DFT results

With HSE06 (partly with r²SCAN force constants) + T-matrix and Boltzmann transport, we obtain for iron substituting for silicon in 4H-silicon carbide (4H, hex. Si lattice site, uncharged, 1E+20 defects/cc) (remark: the same calculation in r2SCAN missed its lab check; from a small supercell, whose images affect the defect strongly) an average inverse relaxation time for phonon-defect scattering at 2 THz (mass term only) of 0.076 ns⁻¹, an average inverse relaxation time for phonon-defect scattering at 3 THz (mass term only) of 0.44 ns⁻¹, an average inverse relaxation time for phonon-defect scattering at 4 THz (mass term only) of 1.8 ns⁻¹, an average inverse relaxation time for phonon-defect scattering at 6 THz (mass term only) of 22 ns⁻¹, an average inverse relaxation time for phonon-defect scattering at 8 THz (mass term only) of 99 ns⁻¹ and an average inverse relaxation time for phonon-defect scattering at 12 THz (mass term only) of 46 ns⁻¹.